formula; case; theory; remark; Arrhenius activation energy of the reaction from the adsorbed state at 400 °C [eV]; log10 of the first-order rate constant for reaction of the adsorbed species, in s⁻¹, at 400 °C; log10(k_−1/s⁻¹) for the reverse step at 400 °C; Arrhenius activation energy for product desorption into the gas phase at 400 °C [eV]; log10 of the desorption rate constant of the gaseous product in s⁻¹ at 400 °C; log10 of the reaction probability per surface collision at 400 °C
methylated a-SiO2 slab modeling SiOCH, bearing 2.8 Si-CH3 groups and 1.4 OH groups per nm²; "reaction O-H* + MoO2Cl2 → O-MoO2Cl* + HCl at a full inhibitor layer of (dimethylamino)trimethylsilane (bound by SiMe3(NMe2) + H* → SiC3H9* + C2H7N; 0.7 per nm²), at a gas pressure of 10 Pa, in a 1.45 nm² simulation cell"; transition-state theory on HSE06-D3(BJ)//r2SCAN+rVV10; "not checked against measurements; one patch of a glass that a learned potential made; the slab may have a lower form; with estimated vibrations"; 1.06; 4.6; 8.2; 0.26; 12.9; -8.0